Calculated properties

r2SCAN predicts that Sn₄Ni₁₅Ti (No. 123) has an electrons per atom (filled shells, Sn 5p) of 2.9 and a band centre from the Fermi level (filled shells, Sn 5p) of -4.57 eV.